| Formula | Symmetry | System | Theory | Result |
|---|---|---|---|---|
| NaCl-type InSb | - | +1% [111] uniaxial strain | PBEsol | softest optical mode frequency at q = 0 (negative if unstable) 108.6 1/cm |
| TaS2 | - | sheet, -1% biaxial strain in its plane | PBE | softest optical mode frequency at q = 0 (negative if unstable) 219.9 1/cm |
| ScNO4 | I41/amd | - | PBEsol | softest optical mode frequency at q = 0 (negative if unstable) 51.71 1/cm; orientationally averaged electronic relative permittivity ε_r,∞ 4.212; isotropically averaged refractive index n(λ → ∞) 2.052; refractive index difference n_e − n_o 0.295 |
| WSe2 | - | sheet | r2SCAN | softest optical mode frequency at q = 0 (negative if unstable) 173.5 1/cm |
| tetragonal WSi2 | - | - | PET-OMat-S (machine-learned potential) | softest optical mode frequency at q = 0 (negative if unstable) 254.8 1/cm |
| ReNiP | F-43m | - | MACE-MPA-0 (machine-learned potential) | softest optical mode frequency at q = 0 (negative if unstable) 43.71 1/cm |
| Ge9C | Imm2 | - | PET-OMat-S (machine-learned potential) | softest optical mode frequency at q = 0 (negative if unstable) 64.15 1/cm |
| Cd4As2Se | P-6m2 | - | MACE-MPA-0 (machine-learned potential) | softest optical mode frequency at q = 0 (negative if unstable) -34.61 1/cm |
| NiAs-type MoN | P6_3/mmc | pressure: 5 GPa | PBE | softest optical mode frequency at q = 0 (negative if unstable) 154.0 1/cm |
| ZnO | P42/mnm | - | PBEsol | softest optical mode frequency at q = 0 (negative if unstable) 37.84 1/cm |
| In2AlSb3 | Imm2 | at the lattice parameters of Ga2AlSb3 | PBEsol | softest optical mode frequency at q = 0 (negative if unstable) 21.87 1/cm |
| SrMgBr4 | P4/mmm | - | PET-MAD-S 1.6 (machine-learned potential) | softest optical mode frequency at q = 0 (negative if unstable) -87.13 1/cm |